- NbCo₃(0001) surface (#166), 14.4 Å film: DFT (r2SCAN) (remark: doubtful) work function Φ 4.88 eV
- Ag₃Cu(112̄0) surface (#166), 5.6 Å film: vdW-DF-cx work function Φ 4.04 eV
- Fe₂Co₂Al₇(010) surface (#12), 3.7 Å film: HSE03 (remark: doubtful) work function Φ 4.29 eV
- RhPdAs(101̄0) surface (#189), 22.3 Å film: DFT (r2SCAN) work function Φ 4.66 eV
- YSc₃Ni₄(101̄0) surface (#166), 3.8 Å film: hybrid DFT (HSE06) work function Φ 2.62 eV
- CaPd₄In₂, (100)-cut slab, about 8 Å thick (on the ordered crystal's own axes), with Tl for the outermost In: EV93 work function Φ 3.52 eV
- rock-salt americium phosphide(001) surface, 16.8 Å film: PBEsol+SOC work function Φ 3.66 eV
- V₃Rh₂(110) surface (#139), 8.3 Å film: DFT-PBEsol work function Φ 4.73 eV
- AuBi₂Sb(101̄0) surface (#166), 7.4 Å film: EV93 work function Φ 3.68 eV
- Y₂IrIn(110) surface (#123), 12.1 Å film: r2SCAN+SOC work function Φ 3.53 eV
- AuCoS₂(010) surface (#13), 13.2 Å film: DFT (LDA) work function Φ 5.24 eV
- Ba₂PtPdGa₆(112̄0) surface (#166), 13.1 Å film: DFT (r2SCAN) work function Φ 3.65 eV
- Cu₅Al, (101̄0)-cut slab, about 8 Å thick ({11-20} on the underlying hexagonal axes), with Ru for the outermost Cu: DFT (r2SCAN) work function Φ 4.82 eV
- Ti₂Ni₃Si₄(110) surface (#64), 4.7 Å film: r2SCAN+rVV10 work function Φ 4.78 eV
- Ti₃S(110) surface (#63), 9.4 Å film: hybrid DFT (HSE06) work function Φ 3.22 eV
- Ta₈Ag(100) surface (#139), 9.6 Å film: DFT-PBEsol work function Φ 4.01 eV
- VMo₁₁(001) surface (#71), 6.6 Å film: hybrid DFT (HSE06) work function Φ 4.85 eV
- Mg3PtPd2 (P4/mmm), (101) surface, 11.5 Å film: hybrid DFT (HSE06) work function Φ 3.59 eV
- Mg₂Pd₂Ga₃, (001)-cut slab, about 12 Å thick (on the ordered crystal's own axes): hybrid DFT (HSE06) work function Φ 4.02 eV
- GaN, (110) film, about 8 Å thick, with In for the outermost Ga: PBEsol+SOC (remark: doubtful) work function Φ 3.87 eV
- Ti₃Fe₂Pd, (110)-cut slab, about 8 Å thick (on the ordered crystal's own axes), with Ru for the outermost Fe: hybrid DFT (HSE06) work function Φ 4.59 eV
- TiNb(110) surface (#139), 14.7 Å film: DFT-PBEsol work function Φ 3.58 eV
- RuNi4 (I4/m), (110) surface, 7.9 Å film: DFT-PBEsol work function Φ 4.72 eV
- Au₂Cu₃(110) surface (#71), 8.6 Å film: hybrid DFT (HSE06) work function Φ 4.82 eV
- CrPd₃Au(001) surface (#15), 6.8 Å film: hybrid DFT (HSE06) (remark: not the ground state) work function Φ 4.84 eV
- TaNb₂W₈(001) surface (#12), 13.7 Å film: r2SCAN+rVV10 work function Φ 3.97 eV
- WCo₃, (100)-cut slab, about 8 Å thick ({0001} on the underlying hexagonal axes), with Ir for the outermost Co: DFT (LDA) (remark: doubtful) work function Φ 5.24 eV
- SrNi2Ge2 (I4/mmm), (101) surface, 15.3 Å film: HISS work function Φ 4.33 eV
- TeSe₂, P_Se in a sheet, 1 in 24: SCAN+rVV10 work function Φ 5.77 eV
- YAuSi, (001)-cut slab, about 12 Å thick (on the ordered crystal's own axes), with Gd for the outermost Y: hybrid DFT (HSE06) work function Φ 3.06 eV
- Sc₂Pt₄AlSi(010) surface (#38), 7.1 Å film: hybrid DFT (HSE06) work function Φ 4.00 eV
- Y6In2C (Fm-3m), (111) surface, 16.8 Å film: hybrid DFT (HSE06) work function Φ 3.68 eV